Calculated properties

| Crystal | Symmetry | Case | Functional | Result |
|---|---|---|---|---|
| Ta2Fe3Ge | P63/mmc | - | r2SCAN meta-GGA | maximum atomic magnetic moment μ_max 2.28 Bohr magnetons; μ0M 0.00 T; spin polarization ratio at the Fermi energy (absolute value) 0.00 %; E(lowest non-FM order) − E(FM) -17 meV per magnetic atom |
| GeNiO₂ | P2₁, No. 4 | - | r²SCAN+U | formation energy from the elements -1.11 eV atom⁻¹ |
| Y2O2(O2) | C2/m | - | evGW0 | calculated energy gap 6.83 eV |
| CdGaSbS | Pmm2 | - | r2SCAN meta-GGA | calculated density 5.10 g/cm3; E_coh 2.71 eV atom⁻¹; total density of states (TDOS) at EF 0.157 per eV per atom |
| ErNi₃Si | I4mm, No. 107 | (112) surface, spin polarisation off | r2SCAN meta-GGA | γ_surf 1.75 J/m² |
| Y3Si | Pnma | (011) surface | r2SCAN meta-GGA | workfunction 3.09 eV |
| MAX-phase GaNV₂ | - | (101̄0) surface | r2SCAN meta-GGA | workfunction 3.93 eV |
| B₂CoNb₂ | P4/mbm, No. 127 | - | r2SCAN meta-GGA | calculated energy gap 0.00 eV |
| Co₇Fe | Fm3̄m, No. 225 | - | r2SCAN meta-GGA | weight gain in the first step of sulfur uptake 38.8 % |
| Co₅Ge | Cmmm, No. 65 | - | r2SCAN meta-GGA | rigidity modulus 77 GPa; Young's modulus 203 GPa |
| GeK₂MgSe₄ | I4̄2m, No. 121 | - | HSE06 hybrid DFT | calculated minimum direct band gap 2.97 eV; calculated fundamental gap including spin–orbit effects 2.80 eV |
| ordered MgSiAs₁.₅P₀.₅ | C2, No. 5 | - | diffusion Monte Carlo on cohesion (with LDA's fixed nodes) | DMC atomization energy per atom 3.49 eV atom⁻¹ |